Computed values

r²SCAN+rVV10//rev-vdW-DF2 run on SiHCl2 on the Si-terminated tetragonal MoSi2(112) surface at an initial I coverage of 5.6 atoms/nm², simulation cell of 1.24 nm² in the surface plane (remark: the same calculation in rev-vdW-DF2 missed its lab check on clean surfaces; the surface itself rearranges; the layer rearranges into a higher form than its reference, and a lower one may exist; the search may have missed a lower arrangement of the layer) finished: formation energy (against HCl(g), SiH4(g) and H2(g)) = -1.66 eV
r2SCAN meta-GGA run on beta-Ga2O3 [C2/m], Ti on Ga's site, on the Ga site with 6 O neighbours at a mean 2.00 Å, net spin 0 μB at charge +1 and 1 μB at charge 0 (remark: this method missed its lab check) finished: transition level above valence band (+1/0) = 2.98 eV, transition level below conduction band (+1/0) = 0.05 eV
LDA on r²SCAN+rVV10 geometries run on unsupported (10-10) film of hexagonal (P-3m1) La2O3, 4 cation layers thick, Miller indices referred to a 3.9 × 3.9 × 6.1 Å cell, 2×1 surface cell, 5 H2O adsorbed per 48 Å² cell on each surface (remark: the same calculation in r2SCAN+rVV10 missed its lab check) finished: surface energy (mean of both faces, relative to the crystal and free H2O at 0 K) = -1.39 J/m2
DFT-LDA run on ZrSSe stacked AbC BaC on a HfSe2 layer, its Se side down and S side up (Se-Zr-S), stacking listed bottom to top, anions in uppercase, layers strained to a common in-plane lattice constant (remark: not checked against measurements) finished: valence band maximum relative to the vacuum above = -5.631 eV, conduction band minimum relative to the vacuum above = -5.405 eV